DFT results

compound & space group & method & remark & formation energy [eV/atom] \\
\hline
monoclinic Ni₃CoGe₂Si₂ & Pm & PBEsol & doubtful: it includes the strain energy of another functional's geometry & -0.46 \\